| compound | symmetry | theory | density of states within about 0.4 eV of the Fermi energy [states/eV per atom] | enthalpy of mixing ΔH_mix from the I4/mcm end members Nb₂Au and Ta₂Au [meV/atom] |
|---|---|---|---|---|
| TaNbAu | #46 | r²SCAN | 0.843 | 0.800 |